[DFT-PBEsol] α-cristobalite SiO₂(101) with a single-silanol density of 4.9 nm⁻², band of the N-N stretch of NH2 bonded to Hf and N (mixed with the wag of NH2 bonded to Hf and N; one mode per cell) at the reacting site after the step O-HfCl3* + N2H4 → O-HfCl2(NHNH2)* + HCl (earlier: HfCl4 binds at O-H and loses Cl as HCl), 1.6 nm² cell (remark: not checked against measurements; the product may have lower forms; rough, from few k-points): in-plane infrared intensity I_x + I_y per cell = 25 km/mol
[rev-vdW-DF2] H/Si(100)-(2×1) at 1 ML coverage (one H on each dimerized Si), band of the skeletal bend at CH bonded to two C and Ru (mixed with the antisymmetric Ru-C stretch of CH bonded to two C and Ru; 2 modes per cell) at the reacting site after the step Si-H* + RuCp2 → Si-Ru(C5H5)* + CpH, 1.2 nm² cell (remark: not checked against measurements; the product may have lower forms): absolute IR intensity A per cell (E-field perpendicular to the surface) = 0.9 km/mol
[r²SCAN+rVV10] β-phase Si₃N₄ (0001) surface with areal densities of 6.0 NH₂/nm² and 6.0 NH/nm², band of the symmetric N-H stretch of weakly hydrogen-bonded NH2 bonded to Si (one mode per cell) at the reacting site after the step N-H* + SiMe3Cl → N-SiMe2Cl* + CH4, 1.5 nm² cell (remark: not checked against measurements; the product may have lower forms): absolute IR intensity A per cell (E-field perpendicular to the surface) = 5.6 km/mol
[rev-vdW-DF2] amorphous HfO₂ with a surface OH density of 6.7 nm⁻², band of the torsion of OH bonded to Hf (mixed with the bend of OH bonded to two Hf; the higher in wavenumber of 2 such; one mode per cell), 1.2 nm² cell (remark: not checked against measurements; one small patch, and a learned potential made the glass): absolute IR intensity A per cell (E-field perpendicular to the surface) = 47 km/mol